Task: estimate the DFT (PBEsol) result for Sn2Bi2Te2S3 (Cm).
Answer: volume 29.5 Å³/atom

Task: estimate the PET-MAD-S 1.6 (machine-learned potential) result for SrGaPO (P3m1).
Answer: volume 19.4 Å³/atom